ZnIn2GeO6 (R-3, #148)
functional: HSE06@PBE
computed E_gap: 2.71 eV

hexagonal boron nitride, uniaxial strain ε = -1.2% along [11-20]
functional: B3LYP
computed E_gap: 5.22 eV
measured: unstrained BN (hexagonal, P63/mmc): band gap 6.4 eV (approximate)

zinc indium aluminum oxide (Zn2InAlO5) (P63/mmc, #194), under biaxial strain of -1% in the (0001) plane
functional: WC
computed E_gap: 1.69 eV

cadmium zinc gallium oxide (CdZnGa4O8) (F-43m, #216), uniaxial strain ε = +2% along [001]
functional: revPBE+D3(BJ)
computed E_gap: 2.12 eV

Ti3NbO8 (Immm)
functional: DFT (PBE)
computed E_gap: 0.00 eV

HfSnO4 (Pmma), -4.5% biaxial strain in the (100) plane
functional: PBEsol0
computed E_gap: 5.69 eV

fluorite-type cobalt disilicide (Fm-3m, #225), (001) in-plane biaxial strain of +3%, no out-of-plane cell relaxation
functional: DFT (PBEsol)
computed E_gap: 0.00 eV

cadmium mercury bromide (CdHgBr4) (P-4m2, #115), (001) in-plane biaxial strain of +1.5%, no out-of-plane cell relaxation
functional: GW (G₀W₀@PBE)
computed E_gap: 3.19 eV